formula & space group & system & theory & remark & result & observed \\
\hline
orthorhombic ZrAlB$_{4}$ & Pmmm, no. 47 & (001) in-plane biaxial strain of +2%, no out-of-plane cell relaxation & DFT-LDA & - & frequency of the lowest Γ-point optical mode (negative values denote imaginary frequencies) 122.4 cm⁻¹ & - \\
monoclinic CaMgH$_{4}$ & P2$_{1}$/m, no. 11 & - & HSE06@PBE & - & calculated bandgap energy 3.40 eV & - \\
hexagonal Cd$_{3}$PAs & P-6m2, no. 187 & - & SevenNet-l3i5 (machine-learned potential) & - & frequency of the lowest Γ-point optical mode (negative values denote imaginary frequencies) -41.11 cm⁻¹ & - \\
orthorhombic Cu$_{2}$CoAg & Pmmm, no. 47 & - & GGA-PBE & - & average DOS within approximately ±0.2 eV of the Fermi level 0.909 states/eV per atom; spin polarisation of the electronic states near the Fermi level -66.97 %; polarization-averaged intraband plasma energy 5.717 eV; ρ × λ (directional average) 9.934 10⁻¹⁶ Ω m² & - \\
YCo5 & P6/mmm & -1.5% biaxial strain in the (0001) plane, other dimensions held & SevenNet-l3i5 (machine-learned potential) & - & strain energy per atom 5.864 meV/atom; mean in-plane normal stress in the tension-positive convention -4.663 GPa & - \\
monoclinic Pb$_{2}$TeSe$_{5}$ & C2/c, no. 15 & - & LAK & doubtful: it includes the strain energy of another functional's geometry & formation energy from the elements -0.16 eV atom⁻¹ & - \\
monoclinic HfZrSiGe & Pm, no. 6 & - & r²SCAN & - & lattice parameter a 5.320 Å; b 3.783 Å; c lattice constant 7.547 Å; ρ$_{calc}$ 8.646 g/cm3; mean NN distance 2.614 Å; lattice parameter β (conventional cell) 110.5 degrees & - \\
PdZn & R-3m & - & DFT-LDA & - & calculated bandgap energy 0.00 eV & - \\
tetragonal TaW$_{2}$N$_{3}$ & I4/mmm, no. 139 & cell parameters taken from TaNb$_{2}$N$_{3}$ & GGA-PBE & - & average DOS within approximately ±0.2 eV of the Fermi level 0.599 states/eV per atom & - \\
Cu3AsSe4 & I-42m & +0.75% biaxial strain in the (100) plane & GGA-PBE & - & average DOS within approximately ±0.2 eV of the Fermi level 0.398 states/eV per atom; strain energy per atom 0.510 meV/atom; mean in-plane normal stress in the tension-positive convention 0.505 GPa & - \\
wurtzite indium nitride & - & - & PET-OMAD-S+D3(BJ) (machine-learned potential) & - & formation energy from the elements -0.07 eV atom⁻¹ & formation enthalpy -4.8 kcal/mol (298 K) \\
monoclinic Zn$_{2}$SeTe & P2/m, no. 10 & cell parameters taken from Mn$_{2}$SeTe & GGA-PBE & doubtful & average DOS within approximately ±0.4 eV of the Fermi level 0.345 states/eV per atom & - \\
tetragonal NdAlGe & I4$_{1}$md, no. 109 & - & GGA-PBE & - & mean atomic volume 22.9 Å³/atom & - \\
KBiHf2O6 & Amm2 & at 8 GPa & MACE-MPA-0 (machine-learned potential) & - & mean atomic volume 13.8 Å³/atom & - \\
Li7TaO6 & R3 & +1.5% uniaxial strain along [1-100], other dimensions held & PET-OMat-S (machine-learned potential) & - & strain energy per atom 1.039 meV/atom; uniaxial stress σ (positive in tension) 2.304 GPa & - \\
Ga2AlN3 & P63mc & - & GGA-PBE & - & mean atomic volume 11.4 Å³/atom & - \\
LaMnZn2 & P4/mmm & -1.5% biaxial strain in the (001) plane & GGA-PBEsol & - & out-of-plane strain normal to (001) 1.515 % & - \\
Sn2CdZnO4 & P4/mmm & - & revTPSS & doubtful: it includes the strain energy of another functional's geometry & formation energy from the elements -0.91 eV atom⁻¹ & - \\
rhombohedral Mg$_{2}$TiSiO$_{6}$ & R-3, no. 148 & ordered, space group R-3, 100% unlike pairs & mBJ & doubtful & reciprocal of the direction-averaged inverse hole effective mass 3.528 m₀ & - \\
1T-hafnium disulfide & P-3m1, no. 164 & +1% uniaxial strain parallel to [1-100] & PBE+D3(BJ) & - & calculated direct band gap 1.770 eV & - \\
tetragonal tungsten trioxide & P4/nmm, no. 129 & - & GGA-PBEsol & - & calculated direct band gap 0.542 eV & WO3 (P21/c): smallest direct gap 3.5 eV (direct optical gap, photoelectrochemical) \\
tetragonal Lu$_{2}$ScAlO$_{6}$ & I4/m, no. 87 & - & GGA-PBEsol & doubtful & reciprocal of the direction-averaged inverse hole effective mass 1.307 m₀ & - \\
Mo4Se5Te3 & Pm & -1.5% biaxial strain in the (001) plane & PBE+D3(BJ) & doubtful & static relative permittivity 16.7 & - \\
orthorhombic Fe$_{2}$RuNiB$_{2}$ & Fmm2, no. 42 & - & GGA-PBE & - & mean atomic volume 9.7 Å³/atom & - \\